Calculations on a substitutional gallium atom neighboring an iron interstitial (Ga_Si–Fe_i) in Si-I (charge +1, spin 2, about Cs symmetry, nucleus: Si with 4 Si at 2.35 to 2.36 Å, 4.8 Å from the atom with the most spin, mean of 2 alike) with r²SCAN on HSE06 geometries yield an integrated spin magnetization in the atom's Voronoi volume of 0.037 electrons.